Computed values

At the GGA-PBE level, orthorhombic Ag3Sn shows a mean density of states in a window of roughly ±0.2 eV centred on EF of 0.290 states/eV per atom.